First-principles data

Sr2MnCl6 (space group P21/c) by r²SCAN+U+rVV10 shifted to the HSE06 gap -> long-wavelength refractive index 1.77, high-frequency dielectric constant 3.12, n at 589 nm 1.79, long-wavelength Δn 0.018, birefringence at 589 nm 0.019, Abbe number Vd 46